First-principles data

Q: What does DFT (PBEsol) give for the band of the bend of OH bonded to Si (mixed with the Si-O stretch of OH bonded to Si; the lower in wavenumber of 2 such; one mode per cell) at the reacting site before the step O-H* + O-SiH3* → (O)2SiH2* + H2 (earlier: SiH3(NiPr2) binds at O-H and loses NiPr2 as HNiPr2) on amorphous SiO2 surface with 4.1 OH groups per nm² (1.5 nm² supercell) (remark: such values missed their lab check in r2SCAN+rVV10; one small patch, and a learned potential made the glass)?
A: The ν̃_harm is 980 1/cm.

Q: What does rev-vdW-DF2 give for the band of the Al-C stretch of CH3 bonded to Al and Ru (mixed with the symmetric Ru-O stretch of O bonded to Al and three Ru; Al-C stretch of CH3 bonded to Al; the lower in wavenumber of 2 such; one mode per cell) at the reacting site after the step AlMe3 → AlMe2* + Me* on ruthenium(0001) carrying a quarter monolayer of oxygen in hcp hollows, (2×2) (1.0 nm² supercell) (remark: such values missed their lab check in r2SCAN+rVV10; the product may have lower forms)?
A: The ν̃_harm is 497 1/cm.

Task: estimate the r2SCAN+rVV10 result for the band of the O-H stretch of hydrogen-bonded OH bonded to two Al (the lower in wavenumber of 2 such; 3 modes per cell) at the reacting site before the step O-SiMe3* + ZnEt2 → O-ZnEt* + SiMe3Et (earlier: SiMe3(NMe2) binds at O-H and loses NMe2 as HNMe2) on hydroxylated α-Al2O3(0001) slab bearing 15.3 bridging OH per square nanometer of surface (1.4 nm² supercell) (remark: such values missed their lab check in r2SCAN+rVV10).
Answer: intensity-weighted ⟨ν̃_harm⟩ 3589 1/cm and harmonic freq. (deuterated, H → D) 2613 1/cm

Task: estimate the r2SCAN+rVV10 result for the band of the Si-Cl stretch of Cl bonded to Si (one mode per cell) at the reacting site before the step Cl* + H* → HCl(g) (at the two atoms of one dimer (Si-Cl and C-H)) on otherwise clean Si(001)-2×1 (2.4 nm² cell).
Answer: ν̃_harm 533 1/cm and harmonic freq. (deuterated, H → D) 528 1/cm

Task: estimate the r2SCAN+rVV10 result for the band of the C-H stretch of CH3 bonded to three Mo (one mode per cell) at the reacting site after the step OMe* → O* + CH3* (earlier: OMe is adsorbed alone) on Mo(110) with no preadsorbed species (1.1 nm² supercell) (remark: such values missed their lab check in r2SCAN+rVV10; the product may have lower forms).
Answer: ν̃_harm 3033 1/cm, Morse-corrected vibrational frequency 2901 1/cm and harmonic freq. (deuterated, H → D) 2228 1/cm

Q: What does r2SCAN+rVV10 give for the band of the twist of CH2 bonded to two C (mixed with the rock of CH3 bonded to C; bend of CH bonded to two C and Ru; one mode per cell) at the reacting site after the step N-H* + Ru(EtCp)(dmpd) → N-Ru(EtCp)* + Hdmpd (dmpd = 2,4-dimethylpentadienyl) on (0001)-oriented β-Si3N4 with 6.0 NH2 and 6.0 NH surface species per nm² (1.5 nm² supercell) (remark: such values missed their lab check in r2SCAN+rVV10; the product may have lower forms)?
A: The ν̃_harm is 1282 1/cm and the harmonic freq. (deuterated, H → D) is 978 1/cm.

Q: What does rev-vdW-DF2 give for the band of the rock of CH3 bonded to Si (mixed with the antisymmetric Si-C stretch of CH3 bonded to Si; bend of OH bonded to two Hf; the 2nd highest in wavenumber of 3 such; 2 modes per cell) at the reacting site after the step O-H* + SiMe3(NMe2) → O-SiMe3* + HNMe2 on amorphous HfO2 surface with 6.7 OH groups per nm² (1.2 nm² supercell) (remark: such values missed their lab check in r2SCAN+rVV10; one small patch, and a learned potential made the glass; the product may have lower forms)?
A: The intensity-weighted ⟨ν̃_harm⟩ is 728 1/cm.

Task: estimate the rev-vdW-DF2 result for the band of the rock of CH3 bonded to Sn (the lower in wavenumber of 2 such; 3 modes per cell) at the reacting site before the step O-SnMe3* + H2O → O-SnMe2(OH)* + CH4 (earlier: SnMe4 binds at O-H and loses Me as CH4) on amorphous InGaZnO4 surface with 6.9 OH groups per nm² (1.2 nm² supercell) (remark: such values missed their lab check in r2SCAN+rVV10; one small patch, and a learned potential made the glass).
Answer: intensity-weighted ⟨ν̃_harm⟩ 704 1/cm

Task: estimate the HSE06 at r2SCAN's lattice result for the Si_In–Cd_In complex in InP (charge 0, Cs symmetry, local vibrational mode: the 2nd highest of 8 found about its light atoms) (remark: further local modes may be missing).
Answer: harmonic frequency calculated in the 64-atom host supercell with one k-point 418 1/cm

Q: What does r2SCAN meta-GGA give for the H_i–P_Te complex in ZnTe (charge 0, C3v symmetry, local vibrational mode: the 3rd highest of 7 found about its light atoms, 2-fold degenerate) (remark: the defect has a further local mode, which wasn't calculated)?
A: The ν_harm is 324 1/cm, the harmonic frequency calculated in the 64-atom host supercell with one k-point is 324 1/cm and the wavenumber ν̃ in the harmonic approximation for ²H on the defect's H site is 306 1/cm.

Q: What does HSE06 at r2SCAN's lattice give for Al on La's site next to Si on La's site in hexagonal La2O3 (P-3m1) (charge -1, C1 symmetry, local vibrational mode: the 3rd highest of 7, mainly a stretch of O-Si) (remark: its lab check passed, but had no case like this; the structure may be metastable in r2SCAN)?
A: The ν_harm is 699 1/cm.